r²SCAN gives the (010) surface of In3PAsSb [Imm2] (6.6 Å film) a conduction band minimum below the vacuum level of 4.4 eV.
vdW-DF predicts that the (010) surface of HfTiNbN3 [Imm2] (4.4 Å film) (remark: doubtful: it includes the strain energy of another functional's geometry) has a specific surface energy of 1.2 J/m2.
GGA-PBE predicts that the neutral platinum self-interstitial (Pt(i)) in PtNa2O2 [No. 71] (biaxially strained by -1.2% in the (001) plane, supercell of 35 atoms, pure-element chemical potentials) has a formation enthalpy of 4.0 eV.
GGA-PBE gives the (010) surface of gamma-Y2Si2O7 [P21/c] (10.8 Å film) an ionization potential of 6.4 eV.
PBE+D3(BJ) predicts that a nanosheet of GaTlTeS [No. 160] (2-layer) has an average nearest-neighbor distance ⟨dNN⟩ of 2.604 Å, a vertical height h between the lowest and highest atoms of 13.50 Å and an average interlayer distance d of 8.229 Å.
r²SCAN gives the (11-20) face of Al4P2AsSb [No. 160] (thickness t = 10.1 Å) a calculated band gap of 0.7 eV.
DFT-LDA predicts that a nanosheet of 1T-PtSSe (4-layer) (remark: doubtful) has a density of electronic states g(E) within roughly 0.2 eV on either side of the Fermi level of 0.175 states/eV per atom.
GGA-PBEsol gives the (11-20) face of wurtzite cadmium telluride (thickness t = 13.8 Å) a specific surface energy of 0.2 J/m2.
GGA-PBE predicts that a slab model of the (001) surface of silver (thickness ~12 Å, Cu replacing the outermost Ag atoms) has a workfunction of 4.4 eV.
HSE06@PBE predicts that the (110) surface of rock-salt LiCl [Fm-3m] (12.6 Å film) has a calculated band gap of 6.4 eV. Experimentally, bulk LiCl (rock-salt, Fm-3m) has a band gap of 9.5 eV (approximate).
GGA-PBEsol gives the (100) face of Ga2CdPdSr [No. 129] (thickness t = 6.6 Å) a specific surface energy of 1.0 J/m2.
GGA-PBE predicts that the (11-20) face of AlAg [No. 166] (thickness t = 5.9 Å) has a workfunction of 4.0 eV.
r²SCAN+rVV10 gives Sn2PbO3 [No. 11] a calculated minimum direct energy gap of 2.039 eV.
GGA-PBEsol predicts that Mg3FeS8 [No. 148] has a calculated largest eigenvalue gap in the neighborhood of the Fermi level of 0.207 eV and a calculated HOMO-LUMO energy gap ΔEHL of 0.207 eV.
GGA-PBEsol predicts that antimony substituting for sulfur (SbS) in germanium monosulfide [No. 160] (25% Sb doping, -3% biaxial strain in the (0001) plane) (remark: doubtful: it relaxed to a cell whose proportions differ from the given one's by over 8%) has a calculated HOMO-LUMO energy gap ΔEHL of 0.000 eV.
GGA-PBE predicts that IrCo3 [No. 221] has a density of electronic states g(E) within roughly 0.4 eV on either side of the Fermi level of 1.379 states/eV per atom, a spin polarization near the Fermi level of -21.36 % and a highest spin magnetic moment among all atomic sites of 1.460 Bohr magnetons.